1. InFe2Co9N3 (space group P-3m1): r²SCAN formation enthalpy -0.04 eV/atom
2. Ce2S3O (space group Pn-3m): GGA-PBEsol formation enthalpy -1.93 eV/atom
3. TiSn2S4Te2 (space group Cm): r2SCAN+D3(BJ) formation enthalpy -0.67 eV/atom
4. VCoSi (space group P63mc): rVV10 (remark: doubtful: it includes the strain energy of another functional's geometry) formation enthalpy -0.43 eV/atom
5. PbFe2HfO6 (space group Pmn21): HSE (remark: not the ground state) formation enthalpy -2.03 eV/atom
6. Rb4I7Cl (space group Amm2): r2SCAN+rVV10 formation enthalpy -1.42 eV/atom
7. Al2Ga4N2P3As (space group P1): GGA-PBEsol formation enthalpy -0.38 eV/atom
8. Ca4Ir2Rh2AlGa (space group C2): PET-MAD-S 1.6 (machine-learned potential) formation enthalpy -0.67 eV/atom